We ran r²SCAN on V6IrRh3 intermetallic (space group Amm2, no. 38) and found that its mean distance from Ir to its 4 nearest neighbours is 2.519 Å.